Crystal  Space group  Case  Method  Remark  Result
Nb  Im-3m  interstitial H  RPBE  not checked against measurements  formation energy relative to that of H's most stable site 0.00 eV
TiSi2 (titanium disilicide)  Cmcm  H interstitial  r²SCAN  not checked against measurements  formation energy relative to that of H's most stable site (extreme Ti-rich limit, where a native defect costs no energy) 0.99 eV; formation energy relative to that of H's most stable site (extreme Si-rich limit, where a native defect costs no energy) 0.34 eV; formation energy relative to that of H's most stable site (chemical potentials midway between their two extremes) 0.38 eV
Ag (silver)  Fm-3m  H interstitial  RPBE  not checked against measurements  formation energy relative to that of H's most stable site 0.00 eV
TiSi (titanium monosilicide)  Pnma  H interstitial  RPBE  not checked against measurements  formation energy relative to that of H's most stable site (extreme Ti-rich limit, where a native defect costs no energy) 0.58 eV; formation energy relative to that of H's most stable site (extreme Si-rich limit, where a native defect costs no energy) 0.00 eV; formation energy relative to that of H's most stable site (chemical potentials midway between their two extremes) 0.00 eV
WSi2 (tungsten disilicide)  I4/mmm  substitutional H (H_Si) in the off-centre configuration  RPBE  not checked against measurements  formation energy relative to that of H's most stable site (extreme W-rich limit, where a native defect costs no energy) 0.00 eV; formation energy relative to that of H's most stable site (extreme Si-rich limit, where a native defect costs no energy) 1.66 eV; formation energy relative to that of H's most stable site (chemical potentials midway between their two extremes) 0.00 eV
Mo3Al  Pm-3n  substitutional H (H_Al) in the off-centre configuration  GGA-PBEsol  not checked against measurements  formation energy relative to that of H's most stable site (extreme Mo-rich limit, where a native defect costs no energy) 1.22 eV; formation energy relative to that of H's most stable site (extreme Al-rich limit, where a native defect costs no energy) 3.26 eV; formation energy relative to that of H's most stable site (chemical potentials midway between their two extremes) 2.24 eV
RhSi  Pnma  off-center H on Si's site  GGA-PBEsol  not checked against measurements  formation energy relative to that of H's most stable site (extreme Rh-rich limit, where a native defect costs no energy) 0.00 eV; formation energy relative to that of H's most stable site (extreme Si-rich limit, where a native defect costs no energy) 2.63 eV; formation energy relative to that of H's most stable site (chemical potentials midway between their two extremes) 1.12 eV
RhAl (rhodium aluminide)  Pm-3m  substitutional H (H_Rh) in the off-centre configuration  GGA-PBEsol  not checked against measurements  formation energy relative to that of H's most stable site (extreme Rh-rich limit, where a native defect costs no energy) 1.98 eV; formation energy relative to that of H's most stable site (extreme Al-rich limit, where a native defect costs no energy) 0.00 eV; formation energy relative to that of H's most stable site (chemical potentials midway between their two extremes) 0.20 eV